Computed values

[r²SCAN on HSE06 geometries] monoclinic ZrO2 (P21/c), Pb on Zr's site, charge -1, spin 1/2, about C1 symmetry, nucleus: O with 2 Zr at 1.99 to 2.10 Å and 1 Pb at 2.17 Å, 2.17 Å from the atom with the most spin (remark: this charge is never the stable one): quadrupole coupling eQVzz/h of ¹⁷O = -1.93 MHz, net spin on the atom (in its Voronoi cell) = 0.100 electrons
[r²SCAN on HSE06 geometries] ordered Hf0.5Zr0.5O2 (Pc, #7), complex of an aluminum-for-zirconium substitution and an aluminum-for-zirconium substitution, polar orthorhombic phase, Hf and Zr in alternate (001) planes, charge -1, spin 1/2, about C1 symmetry, nucleus: O with 1 Al at 2.04 Å, 1 Zr at 2.04 Å, 1 Hf at 2.14 Å and 1 O at 2.24 Å, 2.24 Å from the atom with the most spin (remark: this charge is never the stable one): quadrupole coupling eQVzz/h of ¹⁷O = -2.74 MHz, net spin on the atom (in its Voronoi cell) = 0.230 electrons
[r²SCAN on HSE06 geometries] monoclinic hafnium oxide (P21/c, #14), complex of a tungsten-for-hafnium substitution and an oxygen vacancy, charge +2, spin 1, on the O site with 3 Hf at a mean 2.08 Å, about C1 symmetry, nucleus: O with 1 W at 1.93 Å and 2 Hf at 2.12 to 2.22 Å, 1.93 Å from the atom with the most spin: quadrupole coupling eQVzz/h of ¹⁷O = 2.84 MHz, net spin on the atom (in its Voronoi cell) = 0.058 electrons
[r²SCAN on HSE06 geometries] rock salt magnesium oxide, complex of a nitrogen-for-oxygen substitution and a hydrogen interstitial defect, charge +1, spin 1/2, about Cs symmetry, nucleus: O with 6 Mg at 2.05 to 2.12 Å, 3.0 Å from the atom with the most spin, mean of 2 alike: quadrupole coupling eQVzz/h of ¹⁷O = -0.25 MHz, net spin on the atom (in its Voronoi cell) = 0.014 electrons
[PBEsol on HSE06 geometries] wurtzite ZnO (P63mc), Ir on Zn's site, charge +2, spin 1/2, about Cs symmetry, nucleus: O with 3 Zn at 2.01 to 2.03 Å and 1 Ir at 2.07 Å, 2.07 Å from the atom with the most spin (remark: sensitive to the k-mesh): quadrupole coupling eQVzz/h of ¹⁷O = -4.12 MHz, net spin on the atom (in its Voronoi cell) = 0.014 electrons
[r²SCAN on HSE06 geometries] α-Al2O3 (R-3c), Be on Al's site, charge +1, spin 1, about C1 symmetry, nucleus: O with 4 Al at 1.87 to 2.03 Å, 2.48 Å from the atom with the most spin: quadrupole coupling eQVzz/h of ¹⁷O = -0.97 MHz, net spin on the atom (in its Voronoi cell) = 0.142 electrons